First-principles data

When an additional F atom in a-Ta36Si14N50 (mean across simulation cells, at the energetically most favorable site) is calculated with r2SCAN (remark: a most stable site has a host atom moved to another place, and a lower one may have been missed; a learned potential made the glass), the distance from F to the nearest host atom is 2.14 Å and the coordination number of F is 2.7.

When Ir on W's site at the top of the slip by 1/2[11-1] on (112) in W (space group Im-3m) is calculated with RPBE on r²SCAN geometries (remark: not checked against measurements), the segregation energy (on the site nearest the fault plane, negative if bound) is -1.259 eV.

We ran r²SCAN+rVV10 on the band of the Si-O stretch of OH bonded to Si (the lower in wavenumber of 2 such; one mode per cell) at the reacting site after the step Zn-O-H* + Hf(NMe2)4 → Zn-O-Hf(NMe2)3* + HNMe2 (earlier: ZnMe2 binds at O-H and loses Me as CH4, then H2O replaces the grafted group's Me with OH, releasing CH4) on SiO2(101) (α-cristobalite, 4.9 single silanols/nm²) (cell area 1.6 nm²) (remark: such values missed their lab check in r2SCAN+rVV10; the product may have lower forms) and found that its harmonic wavenumber is 916 cm-1 and its harmonic wavenumber with D in place of H is 920 cm-1.

We ran ωB97M-V/C-PCM//B3LYP-D4 on Si–F bond cleavage in Si(OH)3-F by H2O in aqueous solution (no explicit water beyond the model, etchant concentration 1 mol·L⁻¹, associative mechanism) (remark: this method missed its lab check) and found that its Gibbs energy of the reactant complex relative to the separated reactants (25 °C) is 4.0 kJ/mol, its Gibbs energy of the intermediate relative to the separated reactants (adduct, 25 °C) is 40.0 kJ/mol, its Gibbs energy of the second transition state relative to the separated reactants (Si-F breaks and H transfer, 25 °C) is 132.6 kJ/mol and its Gibbs energy of the product complex relative to the separated reactants (25 °C) is 36.4 kJ/mol.

When the ligand transfer F* + Si(CH3)4 → CH3* + SiF(CH3)3, which hands CH3 to a top Sc atom (originally bonded to 6 F) on ScF3(100) at its sixfold site (1.62 nm² cell) is calculated with r²SCAN+rVV10 (remark: not checked against measurements), the adsorption energy before reaction (negative if bound) is -0.87 eV, the reaction energy (from the separated reactants to the separated products) is 1.17 eV, the reaction energy (from the separated reactants to the adsorbed products, before desorption) is 0.28 eV, the desorption energy of the gaseous product is 0.89 eV and the reaction energy (from the separated reactants to the separated products, in the surface's lowest form found) is 1.01 eV.

When a single CO molecule on free-standing graphene with a 6-atom ring vacancy is calculated with rev-vdW-DF2 on r²SCAN+rVV10 geometries (remark: r2SCAN+rVV10 missed its lab check on the few such cases measured; the molecule can also react with the sheet), the adsorption energy (in its physisorption well, negative if bound) is -0.129 eV.

When the gas-phase abstraction Rh(EtCp)(chd) + CH3 → Rh(cyclo[C(CH2CH2)CHCHCHCH])(chd) + CH4 (chd: 1,3-cyclohexadiene) is calculated with transition-state theory with Eckart tunneling on PW6B95-D3(BJ)//ωB97X-D3(BJ) (remark: not checked against measurements), the log10 of the rate constant in cm³ molecule⁻¹ s⁻¹ (100 °C, high-pressure limit) is -18.8, the log10 of the rate constant in cm³ molecule⁻¹ s⁻¹ (200 °C, high-pressure limit) is -17.9, the log10 of the rate constant in cm³ molecule⁻¹ s⁻¹ (300 °C, high-pressure limit) is -17.2 and the log10 of the rate constant in cm³ molecule⁻¹ s⁻¹ (400 °C, high-pressure limit) is -16.6.

We ran r²SCAN+rVV10 on 4H-SiC(000-1):H (one H per top C atom) following adsorption of 6.1 HCl per square nanometre (0.98 nm² surface cell) (remark: a rebuilt layer, which a real surface needn't reach; on the hexagonally stacked one of this polytype's two terraces) and found that its mean Bader charge before the modification (lifted surface Si bonded to 3 Cl of the added atoms) is 2.91 e, its mean Bader charge after the modification (lifted surface Si bonded to 3 Cl of the added atoms) is 2.95 e, its mean length of the intact back bonds to C before the modification (lifted surface Si bonded to 3 Cl of the added atoms) is 1.873 Å and its mean length of the intact back bonds to C after the modification (lifted surface Si bonded to 3 Cl of the added atoms) is 1.855 Å.

We ran HSE06 on r²SCAN geometries on an O atom (bonded to 4 Zn; 3.55 Å from the defect) at interstitial H (charge +1; as a hydroxyl; nearest metals Zn at 2.5 Å, Ga at 2.5 Å, Zn at 2.5 Å, Zn at 2.6 Å and Zn at 2.7 Å) in amorphous gallium-zinc oxide (1:5 Ga:Zn) (remark: such values missed their lab check; a learned potential made the glass) and found that its quadrupole coupling C_Q of ¹⁷O is -2.06 MHz.

We ran RPBE//rev-vdW-DF2 on the elementary step H2O2* → OOH* + H* on CH2CHCH2-covered Ir(111) with 2.9 preadsorbed CH2CHCH2 per nm² (surface cell area 1.03 nm²) (remark: any barrier to entering the layer is left out) and found that its energy of the transition state relative to the gas-phase reactant is 1.07 eV.

When Bi-site Ga (Ga(Bi)) in rhombohedral Bi2Se3 is calculated with HSE06 (remark: a further charge may be stable; this method missed its lab check), the only stable charge is 0.00 e.

When an O atom (bonded to 1 In, 1 Ga and 2 Zn; 3.69 Å from the defect) at interstitial H (charge -1; as H on metal; nearest metals Ga at 1.7 Å, Ga at 1.8 Å, Ga at 2.7 Å, Ga at 2.9 Å and Zn at 3.2 Å) in a-InGaZnO (In:Ga:Zn = 1:4:1) is calculated with HSE06 on r²SCAN geometries (remark: such values missed their lab check; a learned potential made the glass; usually not the lowest form at this charge), the quadrupole coupling C_Q of ¹⁷O is 3.17 MHz.

We ran HSE06 ΔSCF on r²SCAN+rVV10 geometries on a C atom (in C6H16HfN2; bonded to 3 H and C; C-C 1.53 Å) of the adsorbed product of the step O-H* + O-Hf(NEtMe)3* → (O)2Hf(NEtMe)2* + HNEtMe (earlier: Hf(NEtMe)4 binds at O-H and loses NEtMe as HNEtMe) on hydroxylated monoclinic ZrO2(001), with 7.5 bridging OH per nm² (coverage 0.93 per nm²) (remark: not checked against measurements; the product may have lower forms) and found that its core-level C 1s binding-energy shift (relative to C bonded to 3 H and C in gaseous Hf(NEtMe)4) is -0.68 eV.

We ran r²SCAN+rVV10 on H2O2 adsorbed on a bare In0.5Ga0.5As(110) slab (coverage 0.69 per nm², reacted: split into OH (on As) and OH (on Ga), 1 O-O bond opened) (remark: this method missed its lab check; the alloy is an ordered stand-in; other products may be lower) and found that its reactive adsorption energy from the gas (negative if exothermic) is -3.74 eV.

When the gas-phase protolysis In(CH3)I2 + HI → InI3 + CH4 is calculated with transition-state theory with Eckart tunneling on PW6B95-D3(BJ)//ωB97X-D3(BJ) (remark: the same calculation in ωB97M-V missed its lab check on rates), the log10 of the rate constant in cm³ molecule⁻¹ s⁻¹ (100 °C, high-pressure limit) is -20.4, the log10 of the rate constant in cm³ molecule⁻¹ s⁻¹ (200 °C, high-pressure limit) is -19.1, the log10 of the rate constant in cm³ molecule⁻¹ s⁻¹ (300 °C, high-pressure limit) is -18.1 and the log10 of the rate constant in cm³ molecule⁻¹ s⁻¹ (400 °C, high-pressure limit) is -17.4.

We ran r2SCAN on vacancy-mediated Ta diffusion in AuAl2 (space group Fm-3m) (replacing aluminum, with an aluminum-site vacancy as its partner) (remark: not checked against measurements; activation energies built on it missed their lab check) and found that its migration barrier (in all three dimensions) is 1.58 eV and its top of the highest hop in which the guest moves (above the lowest guest-vacancy pair) is 1.58 eV.